At the DFT (PBEsol) level, calcite-type ScBO3 in R-3c shows a calculated band gap of 4.23 eV.